At the PET-OMat-S (machine-learned potential) level, a neutral Sb-on-P antisite in In3PSb2 (P-3m1) (24-atom cell, from the pure elements) shows a defect formation enthalpy ΔH_f of 0.28 eV.

At the GGA-PBEsol level, the (110) facet of AgMg3Sr4 (P4/mmm) (11.4 Å film) shows a work function of 2.79 eV.

According to r²SCAN, a neutral H interstitial in Cd2Zn3Te5 (Cm) (30-atom cell) (remark: doubtful: two programs disagree under PBEsol) has a max. atomic spin moment m_s of 0.409 μB.

At the GGA-PBEsol level, Zr_Ga⁰ in SnGaZr4C2 (P-6m2) (32-atom cell) shows a DOS within ~0.4 eV of E_F of 0.419 states/eV per atom.

According to HSE, v_Ti⁰ (next to 3 C and 3 N) in NbTi4CN4 (R-3m) (40-atom cell, from the pure elements) (remark: doubtful: it includes the strain energy of another functional's geometry) has a defect formation enthalpy ΔH_f of 5.32 eV.

According to GGA-PBEsol, v_K⁰ (12-fold site) in NiK3O2 (P42/mnm) (24-atom cell) has a DOS within ~0.4 eV of E_F of 0.485 states/eV per atom, a spin polarization P close to the Fermi level of -99.62 %, a total magnetization of the cell of 5 μB and a max. atomic spin moment m_s of 0.936 μB.

According to r²SCAN, the (110) facet of ZnCuTi4 (P4/mmm) (4.1 Å film) has a DOS within ~0.2 eV of E_F of 1.436 states/eV per atom.

At the BEEF-vdW level, Mo2C (Pnnm) shows a DOS within ~0.2 eV of E_F of 0.580 states/eV per atom.

At the GGA-PBEsol level, Y_W in hexagonal WN (P-6m2) (1 in 18) shows a substitution energy of -2.70 eV.

According to LDA, the (100) facet of AlCuCo (P21/m) (15.4 Å film) has a net magnetic moment μ of 0.41 μB/atom.

According to r²SCAN, Ag_Pd (15-fold site) in Pd4V3 (Cmmm) (1 in 16) has a unit cell dimension a of 4.802 Å, a lattice parameter b of 8.316 Å, a unit cell dimension c of 4.958 Å, an average distance from the dopant site to its 15 nearest neighbors of 2.920 Å and a relative change in volume per atom of 0.475 %.

According to r2SCAN+SOC, v_Ti⁰ (site 3 of 4) in Ti3Se5 (P-1) (32-atom cell, Ti-rich) (remark: doubtful: it includes the strain energy of another functional's geometry) has a defect formation enthalpy ΔH_f of 3.47 eV.